formula & space group & system & functional & result \\
\hline
K3HoV2O8 & P-3m1 & - & r2SCAN & minimum vanadium–oxygen bond distance d_min 1.64 angstrom; minimum holmium–oxygen bond distance d_min 2.23 angstrom; minimum potassium–oxygen bond distance d_min 2.55 angstrom \\
Cr1 Rh2 Te4 & C2/m, #12 & - & r2SCAN & square root of the per-axis mean-square displacement (MSD) of Cr at 298 K 0.095 angstrom; square root of the per-axis mean-square displacement (MSD) of Rh at 298 K 0.083 angstrom; square root of the per-axis mean-square displacement (MSD) of Te at 298 K 0.086 angstrom \\
Ga2CrS4 & P-1 & - & r2SCAN+rVV10 & computed lowest direct bandgap 0.26 eV \\
Na2SeO4 (sodium selenate) & Fddd, #70 & - & r2SCAN & minimum selenium–oxygen bond distance d_min 1.65 angstrom; minimum sodium–oxygen bond distance d_min 2.32 angstrom \\
BaZnOS & Cmcm & electrons & r2SCAN+SOC & Seebeck coefficient S at T = 600 K and doping concentration 1e+18 cm⁻³ -501 μV/K; Seebeck coefficient S at T = 600 K and doping concentration 1e+19 cm⁻³ -305 μV/K; Seebeck coefficient S at T = 600 K and doping concentration 1e+20 cm⁻³ -133 μV/K \\
Bi2Te3 (bismuth telluride) & R3m, #160 & - & r2SCAN+rVV10 and r2SCAN & highest longitudinal piezoelectric constant e 0.32 C m⁻²; maximum longitudinal piezoelectric strain coefficient 8.1 pC/N; largest shear component of the piezoelectric strain tensor 16.0 pC/N; hydrostatic charge coefficient d_h (absolute value) 4.5 pC/N; largest longitudinal piezoelectric voltage constant 28.8 mV m/N; maximum thickness-mode electromechanical coupling coefficient k_t² 0.6 % \\
As1 Mg2 N3 & Cmc2_1, #36 & - & r2SCAN & C11 266 GPa; C12 102 GPa; C13 95.4 GPa; C22 250 GPa; C23 95.6 GPa; C33 190 GPa \\
IrBr3 (iridium(III) bromide) & C2/m, #12 & temperature: 600 K & r2SCAN+rVV10 & median mean free path (MFP) of heat-conducting phonons 24 nm; median group speed of heat-conducting phonon modes 1.8 km/s; median phonon scattering time for heat-carrying modes 12 ps \\